DFT results

substitutional N on the O site in amorphous In-Ga-O (In:Ga = 1:5), mean of 5 sites, coordination of the replaced O: 1 In + 2 Ga; HSE06 (remark: a learned potential made the glass; not checked against measurements, and a related check on crystals missed); reaction energy Er for occupying the vacant O site from ½N2 (charge state going from 0 to -1, electron chemical potential at the CBM, negative if downhill): -0.52 eV
substitutional N on the O site in amorphous Ga-Zn-O (Ga:Zn = 5:1), at the oxygen site bound to gallium at 1.81 and 1.92 Å and to zinc at 2.02 Å before defect formation; DD-PBE0 (remark: a learned potential made the glass; not checked against measurements, and a related check on crystals missed; one site in one model); reaction energy Er for occupying the vacant O site from ½N2 (charge state going from 0 to -1, electron chemical potential at the CBM, negative if downhill): -0.97 eV; reaction energy Er for occupying the vacant O site from ½N2 (charge state going from +2 to -1, electron chemical potential at the CBM, negative if downhill): -3.45 eV
substitutional N on the O site in amorphous Ga-Zn-O (Ga:Zn = 2:1), mean of 6 sites, coordination of the replaced O: 2 Ga + 1 Zn; HSE06 (remark: a learned potential made the glass; not checked against measurements, and a related check on crystals missed); reaction energy Er for occupying the vacant O site from ½N2 (charge state going from +2 to -1, electron chemical potential at the CBM, negative if downhill): -1.19 eV